| Crystal | System | Method | Remark | Lower limit of log10 of the uptake rate on Pt(111) over that on SiO2 (400 °C) | Lower limit of log10 of the uptake rate on Pt(111) over that on SiO2 (550 °C) | Upper limit of log10 of the uptake rate on Pt(111) over that on SiO2 (400 °C) | Upper limit of log10 of the uptake rate on Pt(111) over that on SiO2 (550 °C) |
|---|---|---|---|---|---|---|---|
| pair of bare Pt(111) and, as its reference, amorphous SiO2 with 4.1 OH/nm² | initial uptake of MoOCl4 with no inhibitor, partial pressure of the precursor: 10 Pa | transition-state theory on rev-vdW-DF2//r²SCAN+rVV10 (no better than guessing on published processes) | this method missed its lab check on sticking probabilities; first steps on ideal surfaces, not a film's selectivity; one patch of a glass that a learned potential made; the limits are for a further step that takes 1 s or no time; the slab has a lower form; this approach missed its lab check on selectivity; uptake on Pt(111) may be too high | 0.7 | -1.6 | 2.9 | 3.2 |